Formula & System & Functional & Remark & Result \\
\hline
amorphous multicomponent oxide with In, Ga and Zn cations in a mole ratio of 1:2:1 & In atom (neighbours O at 2.18, 2.19, 2.20, 2.21, 2.24 and 2.27 Å; nearest metal Ga at 2.98 Å; 5.17 Å from the defect) at an O vacancy (charge +1; the missing O was bonded to 1 In and 2 Ga; nearest metals Ga at 1.8 Å, Ga at 2.3 Å, In at 3.3 Å, In at 3.3 Å and Ga at 3.5 Å) & r2SCAN & a learned potential made the glass; this form is never the stable one in HSE06 & Ns↑ − Ns↓ in the atom's PAW sphere 0.002 electrons; α minus β p-electron population in the atom's PAW sphere 0.001 electrons; d component of the site-projected spin magnetisation (PAW sphere) 0.000 electrons \\
amorphous gallium-zinc oxide (1:1 Ga:Zn) & Zn atom (neighbours O at 1.91, 1.91 and 2.00 Å; nearest metal Zn at 2.80 Å; 4.52 Å from the defect) at an O vacancy (charge +1; the missing O was bonded to 2 Ga and 1 Zn; nearest metals Ga at 1.9 Å, Zn at 1.9 Å, Ga at 2.5 Å, Zn at 3.0 Å and Ga at 3.4 Å) & LAK on r2SCAN geometries & a learned potential made the glass; this form is never the stable one in HSE06 & Ns↑ − Ns↓ in the atom's PAW sphere 0.001 electrons; α minus β p-electron population in the atom's PAW sphere 0.001 electrons; d component of the site-projected spin magnetisation (PAW sphere) 0.001 electrons \\
amorphous indium-zinc oxide (1:5 In:Zn) & O atom (neighbours Zn at 1.96 Å (which has 3 O), Zn at 2.00 Å (3 O), Zn at 2.08 Å (4 O), In at 2.46 Å (6 O), In at 2.63 Å (6 O); 2.84 Å from the defect) with the most spin in its sphere at an O vacancy (charge +1; the missing O was bonded to 4 Zn; nearest metals Zn at 1.8 Å, Zn at 1.9 Å, Zn at 2.0 Å, Zn at 2.5 Å and Zn at 3.2 Å) & LAK on r2SCAN geometries & a learned potential made the glass; this form is never the stable one in HSE06 & Ns↑ − Ns↓ in the atom's PAW sphere 0.007 electrons; α minus β p-electron population in the atom's PAW sphere 0.094 electrons \\
amorphous gallium-zinc oxide (5:1 Ga:Zn) & Ga atom (neighbours O at 1.90, 1.92, 1.95, 1.96 and 2.09 Å; nearest metal Ga at 2.80 Å; 2.12 Å from the defect) at an O vacancy (charge +1; the missing O was bonded to 3 Ga and 1 Zn; nearest metals Ga at 1.7 Å, Ga at 2.1 Å, Ga at 2.1 Å, Zn at 2.7 Å and Ga at 3.5 Å) & r2SCAN & a learned potential made the glass; this form is never the stable one in HSE06 & Ns↑ − Ns↓ in the atom's PAW sphere 0.002 electrons; α minus β p-electron population in the atom's PAW sphere 0.005 electrons; d component of the site-projected spin magnetisation (PAW sphere) 0.005 electrons \\
a-InGaZnO4 (cooling rate 3 K/ps) & In atom (neighbours O at 2.07, 2.16, 2.20 and 2.59 Å; nearest metal Zn at 3.30 Å; 2.13 Å from the defect) with the most spin in its sphere at an O vacancy holding two H (charge +1; as H2; the missing O was bonded to 1 In, 1 Ga and 1 Zn; nearest metals In at 2.1 Å, Zn at 2.4 Å, Zn at 2.9 Å, Ga at 3.0 Å and Ga at 3.2 Å) & HSE06 on r2SCAN geometries & a learned potential made the glass; it may ionize in a larger cell; this form is never the stable one in HSE06 & Ns↑ − Ns↓ in the atom's PAW sphere 0.240 electrons; α minus β p-electron population in the atom's PAW sphere 0.075 electrons; d component of the site-projected spin magnetisation (PAW sphere) 0.009 electrons \\
amorphous multicomponent oxide with In, Ga and Zn cations in a mole ratio of 3:1:1 & Zn atom (neighbours O at 1.90, 1.92, 2.07 and 2.11 Å; nearest metal In at 3.08 Å; 4.74 Å from the defect) at an O vacancy holding two H (charge +1; as two H on metals; the missing O was bonded to 1 In and 3 Zn; nearest metals Zn at 2.0 Å, Zn at 2.1 Å, In at 2.2 Å, Zn at 2.8 Å and Zn at 3.3 Å) & HSE06 on r2SCAN geometries & a learned potential made the glass; the structure isn't a minimum in HSE06; this form is never the stable one in HSE06 & Ns↑ − Ns↓ in the atom's PAW sphere -0.001 electrons; α minus β p-electron population in the atom's PAW sphere 0.002 electrons; d component of the site-projected spin magnetisation (PAW sphere) 0.005 electrons \\
amorphous Ga2O3 & O atom (neighbours Ga at 1.84 Å (which has 4 O), Ga at 1.91 Å (3 O), Ga at 1.91 Å (5 O); 2.94 Å from the defect) at an O vacancy (charge +1; the missing O was bonded to 3 Ga; nearest metals Ga at 1.7 Å, Ga at 2.3 Å, Ga at 3.1 Å, Ga at 3.3 Å and Ga at 3.6 Å) & LAK on r2SCAN geometries & a learned potential made the glass; this form is never the stable one in HSE06 & Ns↑ − Ns↓ in the atom's PAW sphere 0.007 electrons; α minus β p-electron population in the atom's PAW sphere 0.051 electrons \\
amorphous multicomponent oxide with In, Ga and Zn cations in a mole ratio of 1:3:2 & Ga atom (neighbours O at 1.80, 1.81, 1.89 and 1.89 Å; nearest metal Ga at 3.09 Å; 2.49 Å from the defect) at interstitial H (charge 0; as H on metal; nearest metals Zn at 1.9 Å, Zn at 2.5 Å, Ga at 2.5 Å, Zn at 2.7 Å and Ga at 3.0 Å) & LAK on r2SCAN geometries & a learned potential made the glass; the structure isn't a minimum in HSE06; this form is never the stable one in HSE06 & Ns↑ − Ns↓ in the atom's PAW sphere -0.003 electrons; α minus β p-electron population in the atom's PAW sphere -0.005 electrons; d component of the site-projected spin magnetisation (PAW sphere) 0.000 electrons \\
amorphous indium-gallium oxide (1:1 In:Ga) & In atom (neighbours O at 2.05, 2.09, 2.13, 2.18 and 2.20 Å; nearest metal In at 3.35 Å; 4.28 Å from the defect) at an O vacancy (charge +1; the missing O was bonded to 3 Ga; nearest metals Ga at 2.0 Å, Ga at 2.0 Å, Ga at 2.4 Å, In at 3.4 Å and Ga at 3.7 Å) & r2SCAN & a learned potential made the glass; it may ionize in a larger cell; this form is never the stable one in HSE06 & Ns↑ − Ns↓ in the atom's PAW sphere 0.002 electrons; α minus β p-electron population in the atom's PAW sphere 0.000 electrons; d component of the site-projected spin magnetisation (PAW sphere) 0.000 electrons \\
amorphous multicomponent oxide with In, Ga and Zn cations in a mole ratio of 5:1:3 & O atom (neighbours Ga at 1.83 Å (which has 3 O), In at 2.13 Å (5 O), In at 2.31 Å (5 O); 2.75 Å from the defect) at an O vacancy (charge +1; the missing O was bonded to 1 Ga and 2 Zn; nearest metals Ga at 1.8 Å, Zn at 2.0 Å, Zn at 2.2 Å, In at 2.9 Å and Ga at 3.4 Å) & HSE06 on r2SCAN geometries & a learned potential made the glass; this form is never the stable one in HSE06 & Ns↑ − Ns↓ in the atom's PAW sphere 0.004 electrons; α minus β p-electron population in the atom's PAW sphere 0.053 electrons \\
amorphous gallium-zinc oxide (1:2 Ga:Zn) & Zn atom (neighbours O at 1.89, 1.91 and 2.01 Å; nearest metal Zn at 2.76 Å; 2.25 Å from the defect) at an O vacancy (charge +1; the missing O was bonded to 1 Ga and 3 Zn; nearest metals Ga at 1.6 Å, Zn at 2.3 Å, Zn at 2.4 Å, Zn at 2.5 Å and Ga at 3.5 Å) & LAK on r2SCAN geometries & a learned potential made the glass; this form is never the stable one in HSE06 & Ns↑ − Ns↓ in the atom's PAW sphere 0.019 electrons; α minus β p-electron population in the atom's PAW sphere 0.035 electrons; d component of the site-projected spin magnetisation (PAW sphere) 0.017 electrons \\
amorphous gallium-zinc oxide (1:5 Ga:Zn) & Zn atom (neighbours O at 1.88, 1.90 and 2.01 Å; nearest metal Zn at 2.91 Å; 1.97 Å from the defect) at an O vacancy (charge +1; the missing O was bonded to 1 Ga and 2 Zn; nearest metals Ga at 1.8 Å, Zn at 1.9 Å, Zn at 2.0 Å, Zn at 3.2 Å and Ga at 3.2 Å) & LAK on r2SCAN geometries & a learned potential made the glass; this form is never the stable one in HSE06 & Ns↑ − Ns↓ in the atom's PAW sphere 0.009 electrons; α minus β p-electron population in the atom's PAW sphere 0.025 electrons; d component of the site-projected spin magnetisation (PAW sphere) 0.015 electrons \\
amorphous multicomponent oxide with In, Ga and Zn cations in a mole ratio of 2:3:1 & O atom (neighbours Ga at 1.83 Å (which has 4 O), Zn at 1.93 Å (5 O), In at 2.09 Å (4 O); 3.13 Å from the defect) at an O vacancy (charge +1; the missing O was bonded to 3 In; nearest metals In at 2.0 Å, In at 2.1 Å, In at 2.5 Å, Zn at 3.4 Å and Ga at 3.5 Å) & LAK on r2SCAN geometries & a learned potential made the glass; this form is never the stable one in HSE06 & Ns↑ − Ns↓ in the atom's PAW sphere 0.004 electrons; α minus β p-electron population in the atom's PAW sphere 0.053 electrons \\
amorphous In-Ga oxide (In:Ga = 2:1) & In atom (neighbours O at 1.95, 2.03, 2.04 and 2.07 Å; nearest metal In at 3.12 Å; 4.68 Å from the defect) at an O vacancy (charge +1; the missing O was bonded to 2 In and 1 Ga; nearest metals Ga at 1.9 Å, In at 2.0 Å, In at 2.7 Å, In at 3.3 Å and In at 3.5 Å) & HSE06 on r2SCAN geometries & a learned potential made the glass; it may ionize in a larger cell; this form is never the stable one in HSE06 & Ns↑ − Ns↓ in the atom's PAW sphere 0.002 electrons; α minus β p-electron population in the atom's PAW sphere 0.001 electrons; d component of the site-projected spin magnetisation (PAW sphere) 0.000 electrons \\
amorphous In-Ga-Zn oxide (In:Ga:Zn = 1:1:4) & Zn atom (neighbours O at 1.91, 1.99, 2.19, 2.22 and 2.39 Å; H at 2.02 Å; nearest metal Ga at 2.83 Å; 2.02 Å from the defect) at interstitial H (charge 0; as H on metal; nearest metals Zn at 1.7 Å, Zn at 2.0 Å, Zn at 3.0 Å, Zn at 3.2 Å and In at 3.3 Å) & LAK on r2SCAN geometries & a learned potential made the glass; the structure isn't a minimum in HSE06; this form is never the stable one in HSE06 & Ns↑ − Ns↓ in the atom's PAW sphere -0.007 electrons; α minus β p-electron population in the atom's PAW sphere 0.000 electrons; d component of the site-projected spin magnetisation (PAW sphere) 0.033 electrons \\
amorphous indium-zinc oxide (1:3 In:Zn) & H atom (neighbours Zn at 1.70 Å (which has 3 O), In at 2.03 Å (5 O); nearest O at 2.49 and 2.59 Å; H at 1.84 Å) at an O vacancy holding two H (charge +1; as two H on metals; the missing O was bonded to 2 In and 2 Zn; nearest metals Zn at 1.8 Å, Zn at 2.4 Å, In at 2.5 Å, In at 2.6 Å and Zn at 2.7 Å) & LAK on r2SCAN geometries & a learned potential made the glass; the structure isn't a minimum in HSE06; this form is never the stable one in HSE06 & Ns↑ − Ns↓ in the atom's PAW sphere 0.130 electrons \\
amorphous multicomponent oxide with In, Ga and Zn cations in a mole ratio of 1:4:1 & O atom (neighbours Ga at 1.87 Å (which has 3 O), Zn at 2.14 Å (5 O), In at 2.21 Å (5 O), In at 2.32 Å (5 O); 2.86 Å from the defect) at an O vacancy (charge +1; the missing O was bonded to 2 Ga and 1 Zn; nearest metals Ga at 1.8 Å, Ga at 1.9 Å, Zn at 2.2 Å, Zn at 3.6 Å and Zn at 3.7 Å) & HSE06 on r2SCAN geometries & a learned potential made the glass; this form is never the stable one in HSE06 & Ns↑ − Ns↓ in the atom's PAW sphere 0.004 electrons; α minus β p-electron population in the atom's PAW sphere 0.052 electrons \\
amorphous multicomponent oxide with In, Ga and Zn cations in a mole ratio of 2:1:3 & In atom (neighbours O at 2.08, 2.13, 2.13, 2.15 and 2.33 Å; nearest metal Zn at 2.99 Å; 5.32 Å from the defect) at an O vacancy (charge +1; the missing O was bonded to 2 In, 1 Ga and 1 Zn; nearest metals In at 1.9 Å, Zn at 2.2 Å, Ga at 2.3 Å, In at 2.8 Å and Zn at 3.7 Å) & LAK on r2SCAN geometries & a learned potential made the glass; this form is never the stable one in HSE06 & Ns↑ − Ns↓ in the atom's PAW sphere 0.001 electrons; α minus β p-electron population in the atom's PAW sphere 0.001 electrons; d component of the site-projected spin magnetisation (PAW sphere) 0.000 electrons \\
amorphous multicomponent oxide with In, Ga and Zn cations in a mole ratio of 5:1:6 & Zn atom (neighbours O at 1.96, 1.99, 2.08 and 2.17 Å; H at 1.68 Å; nearest metal In at 2.96 Å; 1.68 Å from the defect) at interstitial H (charge 0; as H on metal; nearest metals Zn at 1.7 Å, Zn at 2.0 Å, Zn at 2.5 Å, In at 2.6 Å and Zn at 3.0 Å) & LAK on r2SCAN geometries & a learned potential made the glass; the structure isn't a minimum in HSE06; this form is never the stable one in HSE06 & Ns↑ − Ns↓ in the atom's PAW sphere -0.009 electrons; α minus β p-electron population in the atom's PAW sphere -0.004 electrons; d component of the site-projected spin magnetisation (PAW sphere) 0.083 electrons \\
amorphous In-Ga-Zn oxide (In:Ga:Zn = 1:1:2) & O atom (neighbours Ga at 1.93 Å (which has 3 O), Zn at 2.03 Å (4 O), In at 2.19 Å (5 O), In at 2.33 Å (7 O); 2.81 Å from the defect) at an O vacancy (charge +1; the missing O was bonded to 1 In, 1 Ga and 1 Zn; nearest metals Ga at 1.6 Å, In at 2.0 Å, Zn at 2.4 Å, Zn at 3.2 Å and Zn at 3.3 Å) & LAK on r2SCAN geometries & a learned potential made the glass; this form is never the stable one in HSE06 & Ns↑ − Ns↓ in the atom's PAW sphere 0.006 electrons; α minus β p-electron population in the atom's PAW sphere 0.054 electrons \\
amorphous gallium-zinc oxide (2:1 Ga:Zn) & O atom (neighbours Ga at 1.89 Å (which has 3 O), Ga at 1.92 Å (4 O), Ga at 1.92 Å (4 O); 2.55 Å from the defect) at an O vacancy (charge +1; the missing O was bonded to 2 Ga and 1 Zn; nearest metals Ga at 1.4 Å, Ga at 1.8 Å, Zn at 2.6 Å, Ga at 3.5 Å and Zn at 3.6 Å) & LAK on r2SCAN geometries & a learned potential made the glass; this form is never the stable one in HSE06 & Ns↑ − Ns↓ in the atom's PAW sphere 0.006 electrons; α minus β p-electron population in the atom's PAW sphere 0.063 electrons \\
amorphous In-Ga-Zn oxide (In:Ga:Zn = 1:3:6) & O atom (neighbours Ga at 1.85 Å (which has 3 O), Zn at 2.02 Å (4 O), In at 2.18 Å (6 O); 3.07 Å from the defect) at an O vacancy (charge +1; the missing O was bonded to 1 In, 1 Ga and 2 Zn; nearest metals Ga at 1.9 Å, Zn at 2.0 Å, Zn at 2.3 Å, In at 2.8 Å and Ga at 3.5 Å) & r2SCAN & a learned potential made the glass; this form is never the stable one in HSE06 & Ns↑ − Ns↓ in the atom's PAW sphere 0.005 electrons; α minus β p-electron population in the atom's PAW sphere 0.085 electrons \\
amorphous In-Ga oxide (In:Ga = 1:2) & Ga atom (neighbours O at 1.83, 1.90, 2.01, 2.03 and 2.07 Å; nearest metal Ga at 2.98 Å; 2.09 Å from the defect) at an O vacancy (charge +1; the missing O was bonded to 1 In and 3 Ga; nearest metals Ga at 2.1 Å, In at 2.1 Å, Ga at 2.2 Å, Ga at 2.4 Å and Ga at 3.2 Å) & r2SCAN & a learned potential made the glass; it may ionize in a larger cell; this form is never the stable one in HSE06 & Ns↑ − Ns↓ in the atom's PAW sphere 0.008 electrons; α minus β p-electron population in the atom's PAW sphere 0.006 electrons; d component of the site-projected spin magnetisation (PAW sphere) 0.001 electrons \\
amorphous indium-gallium oxide (1:5 In:Ga) & In atom (neighbours O at 2.02, 2.02, 2.07 and 2.09 Å; nearest metal Ga at 3.37 Å; 5.76 Å from the defect) at interstitial H (charge 0; as a hydroxyl; nearest metals Ga at 2.1 Å, Ga at 2.4 Å, In at 2.7 Å, Ga at 2.7 Å and Ga at 3.3 Å) & LAK on r2SCAN geometries & a learned potential made the glass; this form is never the stable one in HSE06 & Ns↑ − Ns↓ in the atom's PAW sphere 0.001 electrons; α minus β p-electron population in the atom's PAW sphere 0.000 electrons; d component of the site-projected spin magnetisation (PAW sphere) 0.000 electrons \\
amorphous multicomponent oxide with In, Ga and Zn cations in a mole ratio of 2:1:2 & Ga atom (neighbours O at 1.80, 1.83 and 1.84 Å; nearest metal Zn at 3.08 Å; 1.89 Å from the defect) at an O vacancy (charge +1; the missing O was bonded to 2 Ga and 1 Zn; nearest metals Ga at 1.6 Å, Ga at 1.9 Å, Zn at 2.1 Å, Zn at 3.0 Å and In at 3.2 Å) & HSE06 on r2SCAN geometries & a learned potential made the glass; this form is never the stable one in HSE06 & Ns↑ − Ns↓ in the atom's PAW sphere 0.017 electrons; α minus β p-electron population in the atom's PAW sphere 0.040 electrons; d component of the site-projected spin magnetisation (PAW sphere) 0.013 electrons \\
amorphous In-Zn oxide (In:Zn = 5:1) & In atom (neighbours O at 2.01, 2.07 and 2.17 Å; nearest metal Zn at 3.36 Å; 1.79 Å from the defect) with the most spin in its sphere at an O vacancy (charge +1; the missing O was bonded to 3 In; nearest metals In at 1.8 Å, In at 2.0 Å, In at 2.2 Å, In at 3.6 Å and In at 3.6 Å) & r2SCAN & a learned potential made the glass; this form is never the stable one in HSE06 & Ns↑ − Ns↓ in the atom's PAW sphere 0.084 electrons; α minus β p-electron population in the atom's PAW sphere 0.082 electrons; d component of the site-projected spin magnetisation (PAW sphere) 0.003 electrons \\
amorphous indium-zinc oxide (1:2 In:Zn) & O atom (neighbours Zn at 1.89 Å (which has 2 O), Zn at 1.99 Å (4 O), Zn at 2.06 Å (4 O), In at 2.11 Å (5 O); 2.77 Å from the defect) at an O vacancy holding one H (charge 0; as H on metal; the missing O was bonded to 1 In and 3 Zn; nearest metals Zn at 2.0 Å, Zn at 2.2 Å, Zn at 2.3 Å, In at 2.4 Å and Zn at 2.7 Å) & LAK on r2SCAN geometries & a learned potential made the glass; it may ionize in a larger cell; this form is never the stable one in HSE06 & Ns↑ − Ns↓ in the atom's PAW sphere 0.008 electrons; α minus β p-electron population in the atom's PAW sphere 0.078 electrons \\